Simulation summary

formula, system, functional, remark, result
"thermal ALD of Ni on Ni(111) from Ni(tmeda)Cl2, then chd", "doses: 10 Pa for 2 s then 100 Pa for 10 s, with 5 s purges, chd: 1,3-cyclohexadiene, tmeda: tetramethylethylenediamine", a mean-field microkinetic model on r2SCAN+rVV10//rev-vdW-DF2 (worse than guessing on published processes), "this model missed its lab check; the model has no sink for the precursor's carbon, so any that stays limits growth; no sign that the precursor is stable; the precursor may be bound too weakly, as this method favours another spin", upper temperature limit of the ALD window (scanned from 50 to 400 °C) 300 °C
gaseous MoH4, -, ωB97X-D3(BJ), -, dipole moment 0.00 D